Calculations on ErPt3Al5 (Pnma) with DFT-r2SCAN yield a (ρλ)_max (worst transport axis) of 35.7 ×10⁻¹⁶ Ω m².

Calculations on Ti6C3O2 (No. 12) with DFT-r2SCAN yield a (ρλ)_max (worst transport axis) of 24.4 ×10⁻¹⁶ Ω m².

Calculations on ErNi4B (No. 191) with DFT-r2SCAN yield a (ρλ)_max (worst transport axis) of 24.1 ×10⁻¹⁶ Ω m².

With DFT-r2SCAN, we obtain for CaAu11In (No. 12) a (ρλ)_max (worst transport axis) of 20.7 ×10⁻¹⁶ Ω m².

Calculations on Ca4Pd2Au3 (No. 164) with DFT-r2SCAN yield a (ρλ)_max (worst transport axis) of 22.8 ×10⁻¹⁶ Ω m².

Calculations on Cs2CuCrSe4 (No. 70) with r2SCAN+rVV10 yield a (ρλ)_max (worst transport axis) of 269 ×10⁻¹⁶ Ω m² and a charge-current spin polarization P_j of 100 %.

With DFT-r2SCAN, we obtain for Sr2PbGe2 (Cmmm) a (ρλ)_max (worst transport axis) of 31.1 ×10⁻¹⁶ Ω m².

Calculations on CuMnTe2 (No. 115) with r2SCAN+rVV10 yield a (ρλ)_max (worst transport axis) of 29.9 ×10⁻¹⁶ Ω m² and a charge-current spin polarization P_j of 100 %.

Calculations on YV6Ge6 (No. 191) with DFT-r2SCAN yield a (ρλ)_max (worst transport axis) of 80.3 ×10⁻¹⁶ Ω m².

With DFT-r2SCAN, we obtain for LaPtBN (P4/nmm) a (ρλ)_max (worst transport axis) of 16.2 ×10⁻¹⁶ Ω m².

Calculations on SrLa2Pd (No. 63) with DFT-r2SCAN yield a (ρλ)_max (worst transport axis) of 42.5 ×10⁻¹⁶ Ω m² and a charge-current spin polarization P_j of 12 %.

Calculations on Pt2TiAl (No. 59) with DFT-r2SCAN yield a (ρλ)_max (worst transport axis) of 22.2 ×10⁻¹⁶ Ω m².